Simulation summary

r2SCAN+rVV10//rev-vdW-DF2 gives the reaction SiH3N(CH3)2* → SiH2N(CH3)2* + H* on Si-terminated NiSi2(111) precovered with 7.8 CO per nm² (1.15 nm² of surface per periodic cell) (remark: the same calculation in rev-vdW-DF2 missed its lab check on clean surfaces' barriers; the layer has a lower arrangement that the search missed; the layer is metastable; it binds differently on the clean surface) a transition-state destabilisation relative to the clean surface, both energies referenced to the gas (positive = less stable) of 0.93 eV.
optB88-vdW//rev-vdW-DF2 gives cleavage of SiCl4* into SiCl3* and Cl* on CsCl-structured RuSi(110) with Ru/Si termination and 12.3 preadsorbed F per nm² (0.97 nm² of surface per periodic cell) (remark: the same calculation in rev-vdW-DF2 missed its lab check on clean surfaces' barriers; the layer has a lower arrangement that the search missed; the surface itself rearranges; counts from the reactant's rearranged layer; the top may be too high, as its layer is in a higher form than the reactant's; may include a further rebuilding of the surface; only an estimate, as no saddle converged; DFT didn't follow the whole path; the clean surface's value is doubtful; it binds differently on the clean surface) a transition-state destabilisation relative to the clean surface, both energies referenced to the gas (positive = less stable) of 2.90 eV.
r2SCAN+rVV10//rev-vdW-DF2 predicts that the reaction MoCp(CO)2(NO)* → Mo(CO)2(NO)* + (Cp)* on Mo(110) precovered with 6.8 O per nm² (1.75 nm² of surface per periodic cell) (remark: the same calculation in rev-vdW-DF2 missed its lab check on clean surfaces' barriers; DFT didn't follow the whole path; the saddle is mainly another motion than the bond's breaking; the clean surface's value is doubtful) has a transition-state destabilisation relative to the clean surface, both energies referenced to the gas (positive = less stable) of 1.46 eV.
RPBE//rev-vdW-DF2 gives the reaction N2H4* → NH2NH* + H* on Ru(10-15) precovered with 5.9 C2H5 per nm² (1.35 nm² cell) (remark: the layer has a lower arrangement that the search missed; the barrier may be too high, as the path starts above the reactants' lowest state; the search may have missed a lower arrangement of the layer) a transition-state destabilisation relative to the clean surface, both energies referenced to the gas (positive = less stable) of 1.75 eV.
r2SCAN+rVV10//rev-vdW-DF2 gives the reaction Rh(EtCp)(chd)* → Rh(chd)* + (EtCp)* on Rh(111) precovered with 5.7 NH per nm² (1.57 nm² cell, chd: 1,3-cyclohexadiene) (remark: the same calculation in rev-vdW-DF2 missed its lab check on clean surfaces' barriers; the clean surface's value is doubtful; DFT didn't follow the whole path; the slab's lower magnetic state isn't used; it binds differently on the clean surface) a transition-state destabilisation relative to the clean surface, both energies referenced to the gas (positive = less stable) of 2.30 eV.
rev-vdW-DF2 gives the reaction CH3OH* → CH3O* + H* on Ir(111) precovered with 1.9 acac per nm² (1.61 nm² cell, acac: acetylacetonate) (remark: this method missed its lab check on clean surfaces' barriers; the barrier may be too high, as the path starts above the reactants' lowest state; the clean surface's cell may differ in width) a transition-state destabilisation relative to the clean surface, both energies referenced to the gas (positive = less stable) of -0.04 eV.
optB88-vdW//rev-vdW-DF2 gives the reaction SiH2Cl2* → SiH2Cl* + Cl* on Si-terminated C54-TiSi2(111) precovered with 1.7 C6H6 per nm² (1.82 nm² cell) (remark: the same calculation in rev-vdW-DF2 missed its lab check on clean surfaces' barriers; the saddle has no imaginary mode on a rigid slab; the clean surface's value is doubtful; the clean surface's cell may differ in width) a transition-state destabilisation relative to the clean surface, both energies referenced to the gas (positive = less stable) of -0.34 eV.
rev-vdW-DF2 gives the reaction Ru(C6H6)(chd)* → Ru(cyclo[CCHCHCHCHCH])(chd)* + H* on Al-terminated RuAl(100) precovered with 6.2 CH3 per nm² (1.61 nm² cell, chd: 1,3-cyclohexadiene) (remark: this method missed its lab check on clean surfaces' barriers; the barrier may be too high, as the path starts above the reactants' lowest state; it binds differently on the clean surface) a transition-state destabilisation relative to the clean surface, both energies referenced to the gas (positive = less stable) of 1.41 eV.
optB88-vdW//rev-vdW-DF2 gives the reaction SiH3CH3* → CH3* + SiH3* on Si-terminated tetragonal MoSi2(112) precovered with 9.7 CO per nm² (1.24 nm² cell) (remark: the same calculation in rev-vdW-DF2 missed its lab check on clean surfaces' barriers; the layer has a lower arrangement that the search missed; the barrier may be too high, as the path starts above the reactants' lowest state; the surface itself rearranges; counts from the reactant's rearranged layer; the top may be too high, as its layer is in a higher form than the reactant's; may include a further rebuilding of the surface; the clean surface was searched harder than the layer; only an estimate, as no saddle converged) a transition-state destabilisation relative to the clean surface, both energies referenced to the gas (positive = less stable) of 0.88 eV.
r2SCAN+rVV10//rev-vdW-DF2 gives the reaction Si3H8* → SiH3SiH2* + SiH3* on Si-terminated TaSi2(10-12) precovered with 3.9 N(CH3)2 per nm² (1.53 nm² of surface per periodic cell) (remark: the same calculation in rev-vdW-DF2 missed its lab check on clean surfaces' barriers; the surface itself rearranges; the layer rearranges into a higher form than its reference, and a lower one may exist; only an estimate, as no saddle converged; it binds differently on the clean surface; the clean surface's value is doubtful) a transition-state destabilisation relative to the clean surface, both energies referenced to the gas (positive = less stable) of 1.83 eV.
optB88-vdW//rev-vdW-DF2 predicts that SiCl4* dissociating to SiCl3* + Cl* on Ni/Si-terminated NiSi(111) at 1.9 Me-amd/nm² (1.54 nm² cell, Me-amd: N,N'-dimethylacetamidinate) (remark: the same calculation in rev-vdW-DF2 missed its lab check on clean surfaces' barriers; the search may have missed a lower arrangement of the layer; the saddle is mainly another motion than the bond's breaking; the clean surface's cell may differ in width) has a transition-state destabilisation relative to the clean surface, both energies referenced to the gas (positive = less stable) of -0.16 eV.
optB88-vdW//rev-vdW-DF2 gives the reaction CoH(PF3)4* → Co(PF3)4* + H* on Co/Si-terminated CoSi(100) precovered with 5.1 P per nm² (1.56 nm² cell) (remark: the same calculation in rev-vdW-DF2 missed its lab check on clean surfaces' barriers; it binds differently on the clean surface; the clean surface's cell may differ in width; the clean surface's value is doubtful) a transition-state destabilisation relative to the clean surface, both energies referenced to the gas (positive = less stable) of 0.84 eV.
optB88-vdW//rev-vdW-DF2 gives the Al(CH3)3* → Al(CH3)2* + CH3* step on a mixed Al/Co-terminated CoAl(110) slab carrying 6.6 co-adsorbed CH3 per nm² beforehand (0.91 nm² of surface per periodic cell) (remark: the same calculation in rev-vdW-DF2 missed its lab check on clean surfaces' barriers; the layer rearranges into a higher form than its reference, and a lower one may exist; only an estimate, as no saddle converged; it binds differently on the clean surface; DFT didn't follow the whole path; the clean surface's value is doubtful) a transition-state destabilisation relative to the clean surface, both energies referenced to the gas (positive = less stable) of 2.39 eV.
optB88-vdW//rev-vdW-DF2 gives the elementary step ScI3* → ScI2* + I* on Al3Sc(111) (Al/Sc termination, C2H5 precoverage 5.2 nm⁻²) (1.16 nm² of surface per periodic cell) (remark: the same calculation in rev-vdW-DF2 missed its lab check on clean surfaces' barriers; the layer rearranges into a higher form than its reference, and a lower one may exist; getting through the layer probably has a higher barrier; only an estimate, as no saddle converged; it binds differently on the clean surface) a transition-state destabilisation relative to the clean surface, both energies referenced to the gas (positive = less stable) of 2.59 eV.
optB88-vdW//rev-vdW-DF2 predicts that the reaction Al(N(CH3)2)3* → Al(N(CH3)2)2* + N(CH3)2* on Al-terminated θ-CuAl2(001) precovered with 2.2 dmap per nm² (1.83 nm² cell, dmap: 1-dimethylamino-2-propoxide) (remark: the same calculation in rev-vdW-DF2 missed its lab check on clean surfaces' barriers; the surface itself rearranges; the layer rearranges into a higher form than its reference, and a lower one may exist) has a transition-state destabilisation relative to the clean surface, both energies referenced to the gas (positive = less stable) of 1.51 eV.
optB88-vdW//rev-vdW-DF2 gives the reaction Ni(iPr-amd)2* → Ni(CH3CH(CH3)NC(CH3)NC(CH3)CH3)(iPr-amd)* + H* on Al/Ni-terminated NiAl(110) precovered with 12.2 Al per nm² (1.64 nm² cell, iPr-amd: N,N'-diisopropylacetamidinate) (remark: the same calculation in rev-vdW-DF2 missed its lab check on clean surfaces' barriers; the surface itself rearranges; the clean surface was searched harder than the layer; it binds differently on the clean surface) a transition-state destabilisation relative to the clean surface, both energies referenced to the gas (positive = less stable) of -1.84 eV.